First-principles data

an isolated pair of neutral Ni and Rh atoms (lowest electronic state found, head-on collision, by centre-of-mass energy) was studied in scalar-relativistic LDA (remark: not checked against measurements), where its r_min at 1000 eV equals 0.604 Å and its r_min at 3000 eV equals 0.4316 Å.

Within scalar-relativistic r²SCAN, a neutral Cd atom interacting with a neutral Sb atom in vacuum (lowest state found, impact parameter b = 0, vs. Ecm) (remark: not checked against measurements) is found to have a r_min at 1000 eV of 0.724 Å and a r_min at 3000 eV of 0.524 Å.

Within scalar-relativistic Hartree-Fock, a neutral Si atom interacting with a neutral W atom in vacuum (lowest state found, impact parameter b = 0, vs. Ecm) (remark: not checked against measurements) is found to have a r_min at 300 eV of 0.800 Å, a r_min at 1000 eV of 0.563 Å and a r_min at 3000 eV of 0.3937 Å.

Within scalar-relativistic ωB97M-V, an isolated pair of neutral Y and La atoms (lowest electronic state found, head-on collision, by centre-of-mass energy) (remark: not checked against measurements) is found to have a r_min at 1 eV of 2.122 Å, a r_min at 3 eV of 2.014 Å, a r_min at 10 eV of 1.814 Å, a r_min at 30 eV of 1.559 Å, a r_min at 100 eV of 1.253 Å and a r_min at 300 eV of 0.971 Å.

a neutral Pd atom interacting with a neutral Ta atom in vacuum (lowest state found, impact parameter b = 0, vs. Ecm) was studied in scalar-relativistic LDA (remark: not checked against measurements), where its r_min at 300 eV equals 0.945 Å, its r_min at 1000 eV equals 0.720 Å and its r_min at 3000 eV equals 0.531 Å.

a neutral As atom interacting with a neutral Mo atom in vacuum (lowest state found, impact parameter b = 0, vs. Ecm) was studied in scalar-relativistic Hartree-Fock (remark: not checked against measurements), where its r_min at 1 eV equals 2.104 Å, its r_min at 3 eV equals 1.933 Å, its r_min at 10 eV equals 1.674 Å, its r_min at 30 eV equals 1.417 Å, its r_min at 100 eV equals 1.125 Å and its r_min at 300 eV equals 0.863 Å.

Within scalar-relativistic ωB97M-V, an isolated pair of neutral Co and Tl atoms (lowest electronic state found, head-on collision, by centre-of-mass energy) (remark: not checked against measurements; lacks spin-orbit coupling, which matters here) is found to have a r_min at 1 eV of 2.028 Å, a r_min at 3 eV of 1.895 Å, a r_min at 10 eV of 1.671 Å, a r_min at 30 eV of 1.425 Å and a r_min at 100 eV of 1.142 Å.

Within scalar-relativistic PBE0, a neutral Ru atom interacting with a neutral Pb atom in vacuum (lowest state found, impact parameter b = 0, vs. Ecm) (remark: not checked against measurements) is found to have a r_min at 300 eV of 1.000 Å, a r_min at 1000 eV of 0.750 Å and a r_min at 3000 eV of 0.550 Å.

Within scalar-relativistic LDA, a neutral Ar atom interacting with a neutral Ru atom in vacuum (lowest state found, impact parameter b = 0, vs. Ecm) (remark: not checked against measurements) is found to have a r_min at 1000 eV of 0.562 Å and a r_min at 3000 eV of 0.3847 Å.

a neutral Al atom interacting with a neutral Pb atom in vacuum (lowest state found, impact parameter b = 0, vs. Ecm) was studied in scalar-relativistic CCSD(T) (remark: not checked against measurements; lacks spin-orbit coupling, which matters here), where its r_min at 1 eV equals 2.007 Å, its r_min at 3 eV equals 1.872 Å, its r_min at 10 eV equals 1.632 Å, its r_min at 30 eV equals 1.363 Å and its r_min at 100 eV equals 1.070 Å.

Within scalar-relativistic LDA, a neutral Mn atom interacting with a neutral Lu atom in vacuum (lowest state found, impact parameter b = 0, vs. Ecm) (remark: not checked against measurements) is found to have a r_min at 1 eV of 1.654 Å, a r_min at 3 eV of 1.572 Å, a r_min at 10 eV of 1.420 Å, a r_min at 30 eV of 1.242 Å, a r_min at 100 eV of 1.024 Å and a r_min at 300 eV of 0.827 Å.

a neutral V atom interacting with a neutral Y atom in vacuum (lowest state found, impact parameter b = 0, vs. Ecm) was studied in scalar-relativistic MP2 (remark: not checked against measurements; far from CCSD(T), as second order isn't enough), where its r_min at 3 eV equals 1.592 Å, its r_min at 10 eV equals 1.449 Å and its r_min at 30 eV equals 1.267 Å.